First-principles data

The reaction O-H* + MoCp2H2 → O-MoH2(C5H5)* + CpH (MoCp2H2 = bis(cyclopentadienyl)dihydridomolybdenum) on amorphous HfO2 with 6.7 OH per nm² (1.19 nm² cell, gas at 10 Pa) was studied in transition-state theory on ωB97M-V//r2SCAN+rVV10 (remark: r2SCAN+rVV10 missed its lab check on sticking probabilities; an upper limit; its electronic state is in doubt; one patch of a glass that a learned potential made), where its common logarithm of the net per-site reaction rate in s⁻¹ at 150 °C, competition from other reactions ignored equals -17.1, its common logarithm of the net per-site reaction rate in s⁻¹ at 250 °C, competition from other reactions ignored equals -11.6, its common logarithm of the net per-site reaction rate in s⁻¹ at 350 °C, competition from other reactions ignored equals -9.5 and its common logarithm of the net per-site reaction rate in s⁻¹ at 450 °C, competition from other reactions ignored equals -8.3.
The reaction MoO2Cl2 → MoOCl2* + O* at a full inhibitor layer of aniline (bound by aniline → C6H6N* + ½ H2; 3.5 per nm²) on W(110), with half a layer of O in threefold hollows (2×1) (1.70 nm² cell) was studied in optB88-vdW//r2SCAN+rVV10 (remark: not checked against measurements; the top may be a constrained point on the way into the layer), where its ETS relative to the separated reactants equals 0.47 eV and its change in transition-state energy on inhibition, inhibited minus uninhibited, most favourable site on each surface equals 2.33 eV.
The reaction Ir(acac)3 → IrC5H7O2* + C5H7O2* + C5H7O2* (in which further bonds part too; Ir(acac)3 = tris(acetylacetonato)iridium) on clean (100) surface of TiN (A = 1.78 nm², P = 10 Pa) was studied in transition-state theory on r2SCAN+rVV10 (remark: this method missed its lab check on sticking probabilities; a structure isn't fully relaxed; the adsorbed molecule has a nearly broken bond), where its activation energy for reaction out of the adsorbed state from the Arrhenius equation at 250 °C equals 0.28 eV, its lg(A/s⁻¹) for the forward reaction of the adsorbed reactant, T = 250 °C equals 14.0 and its log10 of the forward rate constant from the adsorbed state (s⁻¹) at 250 °C equals 11.3.
The reaction O-[C3H9Si]* + AlHMe2 → O-AlHMe* + [C3H9Si]Me (AlHMe2 = hydridodimethylaluminium) at a full inhibitor layer of (dimethylamino)trimethylsilane (bound by SiMe3(NMe2) + H* → SiC3H9* + C2H7N; 2.8 per nm²) on amorphous SiO₂ with 4.1×10¹⁴ OH/cm² (A = 1.45 nm², P = 10 Pa) was studied in transition-state theory on optB88-vdW//r2SCAN+rVV10 (remark: not checked against measurements; one patch of a glass that a learned potential made; the slab has a lower form; with estimated vibrations), where its log10 of the forward rate constant from the adsorbed state (s⁻¹) at 250 °C equals -0.2.
Bis(ethylcyclopentadienyl)ruthenium adsorbed on a full inhibitor layer of aniline (bound by aniline → C6H6N* + ½ H2; 3.9 per nm²), less one molecule per cell, on pristine Cu(100) (A = 1.01 nm² per cell) was studied in optB88-vdW//r2SCAN+rVV10 (remark: not checked against measurements; crowded by its periodic images), where its molecular ΔE_ads (negative for binding) equals -1.16 eV.
The reaction N-H* + Al(iBu)3 → N-Al(iBu)2* + isobutane (Al(iBu)3 = triisobutylaluminium) on a-Si₃N₄ with 4.3 NH₂/nm² and 4.3 NH/nm² (A = 2.33 nm² per cell) was studied in optB88-vdW//r2SCAN+rVV10 (remark: r2SCAN+rVV10 missed its lab check on barriers; a lower path may exist; its edge-sharing tetrahedra may be unusually reactive; one patch of a glass that a learned potential made; the slab has a lower form), where its energy barrier with respect to the adsorbed state equals 1.22 eV and its ETS relative to the separated reactants equals -0.90 eV.
Within transition-state theory on ωB97M-V//r2SCAN+rVV10, the reaction Ru(EtCp)2 → Ru(EtCp)* + EtCp* (Ru(EtCp)2 = bis(ethylcyclopentadienyl)ruthenium) on non-crystalline Al₂O₃ with an areal fluorine density of 7.2 atoms nm⁻² (A = 1.11 nm², P = 10 Pa) (remark: r2SCAN+rVV10 missed its lab check on sticking probabilities; an unconfirmed saddle; crowded by its periodic images; one patch of a glass that a learned potential made; the product can fall back, so it assumes a further step that takes 1 s; the saddle may be that of another motion; the slab has a lower form; with estimated vibrations) is found to have a common logarithm of the net per-site reaction rate in s⁻¹ at 150 °C, competition from other reactions ignored of -36.7, a common logarithm of the net per-site reaction rate in s⁻¹ at 250 °C, competition from other reactions ignored of -31.6, a common logarithm of the net per-site reaction rate in s⁻¹ at 350 °C, competition from other reactions ignored of -28.8 and a common logarithm of the net per-site reaction rate in s⁻¹ at 450 °C, competition from other reactions ignored of -26.7.
The reaction Ru(acac)3 → C15H20O6Ru* + H* (by C-H scission; Ru(acac)3 = tris(acetylacetonato)ruthenium) at a full inhibitor layer of acetic acid (bound by AcOH → C2H3O2* + ½ H2; 7.6 per nm²), less one molecule per cell, on bare Ru(0001) (1.57 nm² cell, gas at 10 Pa) was studied in transition-state theory on r2SCAN+rVV10 (remark: not checked against measurements; assumes that the H is carried off; with estimated vibrations), where its common logarithm of the net per-site reaction rate in s⁻¹ at 150 °C, competition from other reactions ignored equals -7.3, its common logarithm of the net per-site reaction rate in s⁻¹ at 250 °C, competition from other reactions ignored equals -7.2 and its common logarithm of the net per-site reaction rate in s⁻¹ at 350 °C, competition from other reactions ignored equals -7.1.
The reaction Ru(EtCp)(dmpd) → C14H19Ru* + H* (by C-H scission; Ru(EtCp)(dmpd) = (2,4-dimethylpentadienyl)(ethylcyclopentadienyl)ruthenium) on bare Pt(111) (1.07 nm² cell) was studied in r2SCAN+rVV10 (remark: crowded by its periodic images; its electronic state is in doubt), where its Bader charge on the reacting C atom in the transition state equals -0.17 e and its Bader charge on the reacting H atom in the transition state equals 0.04 e.
Within transition-state theory on r2SCAN+rVV10, H2 adsorbed on hydroxylated monoclinic ZrO2(-111), with 4.5 bridging OH per nm², carrying the product of O-H* + Mo(MeCp)(CO)2(NO) → O-Mo(CO)2(NO)* + MeCpH (A = 1.33 nm², P = 10 Pa) (remark: not checked against measurements; the reference surface relaxed to a lower form) is found to have a common logarithm of the fraction of sites occupied by the intact molecule at equilibrium at 250 °C, disregarding reactions of -7.0.
Within transition-state theory on optB88-vdW//r2SCAN+rVV10, the reaction O-H* + RuCp2 → O-Ru(C5H5)* + CpH (RuCp2 = bis(cyclopentadienyl)ruthenium) on hydroxylated rutile SnO2(110), with 4.7 terminal OH and 4.7 bridging OH per nm² (1.29 nm² cell, gas at 10 Pa) (remark: not checked against measurements; other bonds change too; sensitive to the slab's thickness) is found to have an Arrhenius activation energy for desorption of the gaseous product at 250 °C of 1.16 eV and a log10 of the desorption rate constant of the gaseous product in s⁻¹ at 250 °C of 7.0.
Within r2SCAN+rVV10, the reaction MoOCl4 → MoOCl3* + Cl* on clean (100) surface of TiC (A = 1.21 nm² per cell) is found to have a Bader charge on the reacting Mo atom in the transition state of 2.07 e and a Bader charge on the reacting Cl atom in the transition state of -0.64 e.